Task: estimate the DFT (PBEsol) result for TaNbC in P3m1.
Answer: DOS near EF (about ±0.4 eV) 0.375 states/eV per atom

Task: estimate the DFT (PBE) result for La₄BiSb in I4mm, #107.
Answer: compression modulus 49 GPa

Q: What does DFT (PBE) give for Sn at the P position in cristobalite-like BPO₄ (1 in 5) (remark: doubtful)?
A: The energy of substitution is 5.90 eV.

Q: What does DFT (PBEsol) give for a (100)-oriented surface of In₅N₂P₃ in Imm2, #44 (3.9 Å film)?
A: The electron affinity is 3.94 eV.

Task: estimate the hybrid DFT (HSE06) result for the (010) surface of Sn2Sb2SeTe4 in Cm (12.2 Å film).
Answer: computed lowest direct bandgap 0.577 eV

Task: estimate the DFT (PBE) result for ordered In₀.₆Ga₀.₄P₀.₆Sb₀.₄ in Cm, #8.
Answer: mean atomic volume 27.9 Å^3/atom

Task: estimate the LAK result for NbVSn₂O₈ in Immm, #71.
Answer: largest atomic spin magnetic moment 1.826 μB

Task: estimate the DFT (PBE) result for the (110) surface of YSc4N5 in I4/m (5.1 Å film) (remark: doubtful: it includes the strain energy of another functional's geometry).
Answer: surface energy γ 1.94 J/m2

Q: What does DFT (PBE) give for Pt substituting for Co in CsCl-type CoSi in Pm-3m (25% Pt) (remark: doubtful)?
A: The DOS near EF (about ±0.4 eV) is 0.734 states/eV per atom and the electron spin polarization in an energy window around EF is -32.71 %.

Task: estimate the DFT (PBE) result for a (100)-oriented surface of TiNbO₄ in Cmmm, #65 (16.6 Å film).
Answer: DOS near EF (about ±0.2 eV) 0.498 states/eV per atom

Q: What does DFT (PBE) give for a (001)-oriented surface of WMo₂ in Fmmm, #69 (20.0 Å film)?
A: The electron work function is 4.54 eV.

Q: What does DFT (r2SCAN) give for neutral interstitial N in HfZr₃CN₃ in R3m, #160 (32-atom cell)?
A: The DOS near EF (about ±0.4 eV) is 0.257 states/eV per atom.

Task: estimate the DFT (PBEsol) result for WCu in P4/nmm, #129.
Answer: DOS near EF (about ±0.4 eV) 0.656 states/eV per atom

Task: estimate the DFT (PBE) result for Se at the N position in a sheet of BN (1 in 16).
Answer: net μ_spin per cell 1 μB and largest atomic spin magnetic moment 0.047 μB

Task: estimate the DFT (PBEsol) result for the (001) surface of PtCuAl2 in P21 (14.5 Å film).
Answer: electron work function 4.57 eV

Q: What does PBE+D3(BJ) give for Br at the Se position (site 1 of 4) in ordered Ta₀.₅Nb₀.₅SSe in P3m1, #156 (8.33% Br) (remark: doubtful)?
A: The DOS near EF (about ±0.4 eV) is 0.650 states/eV per atom.

Q: What does r2SCAN+rVV10 give for a neutral Al-on-Ga antisite in CuAu-ordered AlGaAs2 in P-4m2 (64-atom cell, from the pure elements) (remark: doubtful: it includes the strain energy of another functional's geometry)?
A: The formation energy E_f is -0.36 eV.

Task: estimate the SevenNet-l3i5 (machine-learned potential) result for Cd₃TeSSe in Cm, #8.
Answer: GH 13.04 GPa, Young's modulus E in the Hill approximation 35.52 GPa, max. Γ phonon freq. (computed cell) 242.9 cm-1, E_mix (ref. Cd₃S₂Se and Cd₃Te₂Se, both Cm) 11.43 meV atom⁻¹, Voigt-Reuss-Hill Poisson ratio ν_VRH 0.362 and longitudinal wave velocity of the polycrystalline aggregate 3.398 km s⁻¹

Q: What does r2SCAN+D3(BJ) give for a (010)-oriented surface of ordered GaP₀.₂₅As₀.₅Sb₀.₂₅ in Cm, #8 (10.3 Å film) (remark: doubtful: it includes the strain energy of another functional's geometry)?
A: The surface energy γ is 0.77 J/m2.

Task: estimate the GFN1-xTB (tight binding) result for CoNi3Si8 in Pm-3m.
Answer: mean atomic volume 14.5 Å^3/atom

Task: estimate the DFT (PBE) result for Cs₂SnI₃Cl₃ in Fmm2, #42 (remark: doubtful).
Answer: harmonic average of the effective mass of holes over crystal directions 0.811 m0

Q: What does DFT (PBEsol) give for a neutral Sn vacancy in ordered Sn₀.₅Ge₀.₅ in Pmma, #51 (32-atom cell, Ge-rich) (remark: doubtful: it includes the strain energy of another functional's geometry)?
A: The formation energy E_f is 1.53 eV.

Task: estimate the rev-vdW-DF2 result for a 2D form of ZrSSe in P3m1, #156 (3 layers).
Answer: mean nearest-neighbour distance 2.608 Å, thickness between the outermost atoms 15.08 Å and mean spacing of neighbouring layers 6.020 Å

Q: What does DFT (PBEsol) give for a (11-20)-oriented surface of Si₂CGe in R3m, #160 (3.5 Å film)?
A: The valence band maximum below the vacuum level is 5.04 eV.